Simulation summary

According to B2GP-PLYP-D3(BJ)//ωB97X-D3(BJ), the gas-phase dissociative electron attachment e⁻ + Rh(CNMe) → Rh + CNMe⁻ (as loosely held pieces) (CNMe: methyl isocyanide) (remark: not checked against measurements; a ground state's spin is unsure; an atom's spin-orbit lowering may be too small) has a thermochemical threshold energy at 0 K of 2.49 eV.
At the PBEsol ΔSCF on r2SCAN+rVV10 geometries level, a Cl atom (bonded to Ta, and to Ir of the surface; one of 2 alike) of intact adsorbed TaCl5 on Ir(111)-(2×2) with 0.25 ML of O in fcc sites (0.98 nm⁻² coverage) (remark: not checked against measurements; at best metastable, as a reacted form is lower; a bond of the surface opens) shows a core-level Cl 2p3/2 binding-energy shift (relative to Cl bonded to Ta in gaseous TaCl5, 2.32 Å from its heavy neighbour, after adding the adsorbate-free surface's work function) of -1.83 eV.
At the PBEsol ΔSCF on r2SCAN+rVV10 geometries level, a surface Si atom (bonded to 3 N, and to C of the adsorbate; 1.2 Å below the adsorbate-free surface's top heavy atom) beside reacted AlMe3 (split into C2H6AlF (with F from the slab, with no bond to the surface) and CH3 (on Si)) on β-Si3N4(0001) with 6.0 F and 6.0 NH per nm² (0.67 nm⁻² coverage) (remark: its lab check passed, but had no case like this; other products may be lower) shows a core-level Si 2p3/2 binding energy (from the vacuum level of the adsorbate-free surface, calibrated to one measured line) of 106.50 eV and a core-level Si 2p3/2 binding-energy shift (relative to the substrate's own line) of -0.13 eV.
At the r2SCAN+rVV10 level, Si(nPr)(OMe)3 adsorbed on W(110), with half a layer of O in threefold hollows (2×1) (coverage 0.59 × 10¹⁴ cm⁻², molecular state) (remark: not checked against measurements) shows an adsorption energy (negative if bound) of -1.64 eV.
According to harmonic transition-state theory on rev-vdW-DF2, the reaction Mo(PhEt)2* → Mo(cyclo[C(CHCH3)CHCHCHCHCH])(PhEt)* + H* on Mo(110) precovered with 4.6 O per nm² (1.75 nm² cell, PhEt: ethylbenzene) (remark: this method missed its lab check on clean surfaces' barriers; may be too fast, as any rise to the separated fragments isn't counted) has a log10 of the forward rate constant in s⁻¹ (200 °C) of 11.7, a log10 of the forward rate constant in s⁻¹ (300 °C) of 11.9 and a log10 of the forward rate constant in s⁻¹ (400 °C) of 12.1.
At the ωB97X-D3(BJ) level, gaseous Ga(MeCp)⁺ (doublet, cation of: (methylcyclopentadienyl)gallium) shows a Hirshfeld charge on the Ga atom of 0.52 e, a Hirshfeld charge on the methylcyclopentadienyl ligand of 0.48 e, a Hirshfeld spin population on the Ga atom of 0.08 and a Hirshfeld spin population on the methylcyclopentadienyl ligand of 0.92.
At the r2SCAN+rVV10 level, clean p(2×2) Si(100) with tilted (buckled) surface dimers and adsorbed NO (coverage 0.85 × 10¹⁴ cm⁻², molecular state) shows a vacuum level shift on adsorption of 0.11 eV and a magnitude of the adsorbate's Hirshfeld spin moment of 0.01 μB.
According to PBEsol + non-self-consistent spin-orbit coupling, a freestanding 0.68 nm (111) film of platinum (Fm-3m, cubic) (3-monolayer film, J ∥ [1-21], 300 K) (remark: not checked against measurements) has a ballistic conductance per width of 13.7 G₀/nm, a ballistic conductance per cross-sectional area of 1.56 ×10¹⁵ S/m², a ratio to the bulk's ballistic conductance per area of 0.882 and a ratio to the bulk's conductivity (at the same constant relaxation time) of 0.879.
According to PBE0-D3(BJ)//ωB97X-D3(BJ), gaseous MoBr5⁺ (singlet, cation of: molybdenum pentabromide) (remark: a ground state's spin is unsure) has an electronic energy of the triplet relative to the singlet of 0.24 eV.
At the r2SCAN+rVV10 level, MoO2Cl2 adsorbed on a full inhibitor layer of aniline (bound by aniline → C6H6N* + H*; 4.5 per nm²), less one molecule per cell, on clean (001) surface of C54-type TiSi2 (in-plane cell area 1.57 nm²) (remark: not checked against measurements; the slab has a lower form) shows a molecular adsorption energy (negative if bound) of -1.12 eV.
According to transition-state theory on r2SCAN+rVV10, the etch step CF3I(g) → CF3 (on 2 Mg and 1 O) + I (on 2 Mg) (CF3I breaking its C-I bond) on clean MgO(100) surface (A_cell = 1.41 nm²) (remark: not checked against measurements; a lower path may exist) has a log10 of the rate of crossing the barrier in s⁻¹ (from the gas at 1 Torr, per free site, 25 °C) of -27.6, a log10 of the rate of crossing the barrier in s⁻¹ (from the gas at 1 Torr, per free site, 250 °C) of -15.2, a log10 of the rate of crossing the barrier in s⁻¹ (from the gas at 1 Torr, per free site, 600 °C) of -8.4, a log10 of the rate constant of crossing the barrier in s⁻¹ (from the adsorbed state, 25 °C) of -22.8, a log10 of the rate constant of crossing the barrier in s⁻¹ (from the adsorbed state, 250 °C) of -7.6 and a log10 of the rate constant of crossing the barrier in s⁻¹ (from the adsorbed state, 600 °C) of 0.5.
According to r2SCAN+rVV10, monoclinic (P21/c) Hf0.5Zr0.5O2 with Ba on 3.12% of the cation sites and compensating vacancies on 1.56% of the O sites (clamped to the polar phase's (111) plane at 0% biaxial strain, in its own lowest orientation, one quasi-random Zr16Hf15BaO63 cell) (remark: the monoclinic phase is strongly distorted) has a density of 7.694 g/cm³ and an effective polar phonon frequency of 273 cm-1.
At the HSE06 on r2SCAN geometries level, a Zn atom (neighbours O at 1.93, 2.03, 2.05 and 2.10 Å; H at 1.76 Å; nearest metal In at 3.02 Å; 1.76 Å from the defect) at interstitial H (charge 0; as H on metal; nearest metals Zn at 1.8 Å, Zn at 1.8 Å, In at 3.0 Å, In at 3.1 Å and Zn at 3.2 Å) in indium zinc oxide (amorphous, 1 In per 2 Zn) (remark: a learned potential made the glass; the structure isn't a minimum in HSE06; this form is never the stable one in HSE06) shows a net s spin on the atom (in its PAW sphere) of -0.009 electrons, a net p spin on the atom (in its PAW sphere) of 0.001 electrons and a net d spin on the atom (in its PAW sphere) of 0.065 electrons.
At the PBEsol on HSE06 geometries level, hafnium-site lanthanum in monoclinic hafnium(IV) oxide (P2_1/c, monoclinic) (charge +1, spin 1, about C1 symmetry, nucleus: O with 2 Hf at 2.04 to 2.22 Å, 1 O at 2.29 Å and 1 La at 2.34 Å, with the most spin, mean of 2 alike) (remark: a lower, rearranged state exists) shows an isotropic ¹⁷O hyperfine coupling a of -17.9 MHz, an axial ¹⁷O hyperfine coupling b (A∥ = a + 2b) of -31.9 MHz, a quadrupole coupling eQVzz/h of ¹⁷O of -6.30 MHz and a net spin on the atom (in its Voronoi cell) of 0.407 electrons.
According to RPBE//r2SCAN+rVV10, the reaction PH3(g) → PH2* + H* (dissociative adsorption) at the two atoms of one dimer (bare Si and bare Si) on clean Si(001)-2×1, with one Sb atom in the nearest like top site that isn't bonded to the site (2.36 nm² cell) (remark: not checked against measurements) has a reaction energy (from the separated reactants to the product) of -1.80 eV.
At the r2SCAN meta-GGA level, arsenic interstitial migration in zincblende carborundum (path: the lowest for long-range travel, charge +1) (remark: a change of spin could lower the barrier; a rival form or path lies close; not checked against measurements) shows a migration volume (positive if pressure raises the barrier) of -6.2 Å³, a slope of the migration barrier with tensile biaxial strain in the (001) plane (minimum over orientations) of 69 meV/%, a slope of the migration barrier with tensile biaxial strain in the (001) plane (maximum over orientations) of 163 meV/%, a slope of the migration barrier with tensile strain under uniaxial stress along [110] (minimum over orientations) of -51 meV/% and a slope of the migration barrier with tensile strain under uniaxial stress along [110] (maximum over orientations) of 173 meV/%.
At the r2SCAN-D4//ωB97X-D3(BJ) level, gaseous GeI2 (name: diiodogermylene) (remark: this method's mean absolute error is over its lab check's limit) shows a vertical ionization energy of 8.82 eV.
According to r2SCAN+rVV10 with PBEsol's Born charges and ε∞, Ga/Nb-substituted BaTiO3 in the perovskite structure (1 Ti-site Ga and 1 Ti-site Nb per 8 f.u.) (lowest-energy ordering found, stress-free Cm structure, pseudocubic setting with a ≤ b ≤ c, clamped single-domain response at 0 K) (remark: this method missed its lab check; the cell is polar, so this may be a frozen ferroelectric's response) has a lowest principal static permittivity of 34.7, a middle principal static permittivity of 74.0 and a highest principal static permittivity of 85.7.
At the r2SCAN-D4//ωB97X-D3(BJ) level, the gas-phase ion-pair formation e⁻ + GaF3(NCMe) → GaF3⁻ + MeCN⁺ + e⁻ (NCMe: acetonitrile) (remark: not checked against measurements) shows a thermochemical threshold energy at 0 K of 10.94 eV.
According to r2SCAN ΔSCF on HSE06 geometries, an Al atom (bonded to 3 N at 1.84 Å; 0.0 Å from the defect's centre; 1.2 Å into the Al0.25Ga0.75N from the interface at the metal face (0001) of Al0.25Ga0.75N) at an Al dangling bond (backed by three N) (charge +1; 1.2 Å into the Al0.25Ga0.75N from the interface at the metal face (0001) of Al0.25Ga0.75N) in a stack of Si3N4/Al0.25Ga0.75N (polar faces) (remark: atoms' shifts narrowly missed their lab check; one small model of the interface; the frozen core made Al's shifts 12% off in test molecules) has a core-level Al 2p binding-energy shift (relative to the same atom without the defect) of 1.51 eV.
According to r2SCAN meta-GGA, a Ga atom (bonded to 5 O; 3.86 Å from the defect) at an O vacancy (charge +2; the missing O was bonded to 4 In; nearest metals In at 2.1 Å, In at 2.2 Å, In at 2.5 Å, In at 2.7 Å and Ga at 3.7 Å) in indium gallium oxide (amorphous, 1 In per 1 Ga) (remark: such values missed their lab check; a learned potential made the glass) has a quadrupole coupling C_Q of ⁷¹Ga of -13.1 MHz and a field-gradient asymmetry η of 0.58.
At the r2SCAN-D4/SMD//B3LYP-D4 level, aqueous-phase Si–H bond breaking induced by HF2⁻ in the SiH(GeH3)F–H cluster representing SiGe (3 extra explicit H2O, [etchant] = 1 M, associative pathway) (remark: this method missed its lab check) shows a Gibbs energy barrier at 25 °C (largest rise from the reactants or any minimum reached first) of 42.8 kJ/mol and a log10 of the Eyring rate per bond in s⁻¹ (25 °C, 1 mol/L of etchant) of 5.3.
According to ωB97X-D3(BJ), the reactant complex of the gas-phase abstraction TaF5 + H → TaF4 + HF (doublet) has an entropy at 298 K and 1 bar relative to the separated reactants of -44.8 J/(mol K), a total Hirshfeld charge on the first reactant's atoms of -0.01 e and a net spin population on the first reactant's atoms of 0.01.
According to HSE06 (relaxed in HSE06), amorphous indium gallium oxide (In:Ga = 1:2) with self-trapped holes forming a peroxide defect of charge +2 (remark: a learned potential made the glass; not checked against measurements, and a related check on crystals missed) has a standard deviation over sites at the top of the valence band of the effective correlation energy U of 0.23 eV.
According to PBE0-D3(BJ), gaseous ZrF(OMe)3 has a Zr-F distance (centre to ligand) of 1.926 Å, a Zr-O distance (centre to ligand) of 1.915 Å, an intrinsic atomic orbital charge on the central Zr of 1.69 e and a Bader charge on the central Zr of 2.67 e.
At the ωB97X-D3(BJ) level, the reactant complex of the gas-phase protolysis CuCl + H2O2 → Cu(OOH) + HCl (singlet) shows a Cu-Cl distance (bond that the reaction breaks) of 2.08 Å, a Cu-Cl Mayer bond order (bond that the reaction breaks) of 0.97, a H-O distance (bond that the reaction breaks) of 0.97 Å, a H-O Mayer bond order (bond that the reaction breaks) of 0.95, a Cu-O distance (bond that the reaction forms) of 1.98 Å and a Cu-O Mayer bond order (bond that the reaction forms) of 0.35.
According to DFT-LDA, layered hexagonal (held flat) AlN with Ca on 25% of the cation sites and Zr on 25% of the cation sites (stress-free, one quasi-random Al24Ca12Zr12N48 cell) (remark: the same calculation in HSE06 missed its lab check) has a calculated band gap (counting any defect levels) of 0.8 eV.
According to DFT (PBEsol), polar orthorhombic (Pca21) Hf0.5Zr0.5O2 with Gd on 18.8% of the cation sites and compensating vacancies on 4.69% of the O sites (zero external stress, one Hf13Zr13Gd6O61 SQS supercell, one domain, index 1 for the long axis and 3 for the polar axis, pointing along P relative to fluorite) (remark: not checked against measurements; the polar phase is strongly distorted; a more distorted form of the stress-free polar phase is lower) has an elastic constant C11 of 307 GPa, an elastic constant C22 of 360 GPa, an elastic constant C33 of 349 GPa, an elastic constant C23 of 131 GPa, an elastic constant C13 of 106 GPa and an elastic constant C12 of 132 GPa.
According to r2SCAN on r2SCAN+rVV10 geometries, a Si atom (bonded to F and 3 C) of intact adsorbed SiMe3F on Ru(0001) with a quarter monolayer of atomic oxygen adsorbed at hcp hollows in a (2×2) arrangement (0.99 nm⁻² coverage) (remark: the hole is probably overscreened in this small cell) has a Bader charge of Si (with the core hole, counting its charge) of 2.17 e and an adsorbate's gain of Bader electrons with the core hole (which overstates the charge transfer) of 0.30.
According to r2SCAN meta-GGA, Y–Gd co-doped polar o-phase Hf0.5Zr0.5O2 (Pca2_1) with Y on 6.25% and Gd on 6.25% of cation sites, compensated by vacancies on 3.12% of O sites (0 GPa, Hf14Zr14Y2Gd2O62 quasirandom supercell, single configuration) has a mean static permittivity (at fixed strain) of 24.4, a static permittivity along the long axis a (at fixed strain) of 20.8, a static permittivity along b (at fixed strain) of 24.8 and a static permittivity along the polar axis c (at fixed strain) of 27.7.
At the r2SCAN-D4/SMD//B3LYP-D4 level, the aqueous cleavage of the Ga-N bond of Ga(OH)2(H2O)-NHGa(OH)2(H2O) (a cluster model of GaN) by acetic acid (3 further explicit waters, etchant at 1 mol/L, a path on which the metal first binds the new group) (remark: this method missed its lab check; the change with temperature is unreliable; the metal has fewer neighbors than in many solids, so may react far more easily than its film; the metal may hold too few waters; ωB97M-V's barriers on metals are below measured ones; forms with a further bridge, which can be much lower, were left out) shows a log10 of the Eyring rate per bond in s⁻¹ (80 °C, 1 mol/L of etchant) of 6.3.
According to harmonic transition-state theory on RPBE//rev-vdW-DF2, CH3NH(ads) → CH2NH(ads) + H(ads) on Si-terminated Mo3Si(110) has a log10 of the forward rate constant in s⁻¹ (200 °C) of 1.1, a log10 of the forward rate constant in s⁻¹ (300 °C) of 3.1, a log10 of the forward rate constant in s⁻¹ (400 °C) of 4.5 and a log10 of the backward rate constant in s⁻¹ (300 °C, per site at unit coverages) of 10.2.